HSE06+D3 run on Sb1 Si1 Te3 in C2/m, no. 12 finished: formation energy per atom = -0.1 eV/atom
PBEsol run on Cs2 K3 O1 in Immm, no. 71 finished: formation energy per atom = -0.5 eV/atom
HSE06+D3 run on S3 Sb2 in Pnma, no. 62 finished: formation energy per atom = -0.3 eV/atom [experimental value: formation enthalpy = -151.4 kJ/mol (stibnite, 298.15 K)]
r2SCAN run on BeB2O4 in I-42d finished: formation energy per atom = -2.6 eV/atom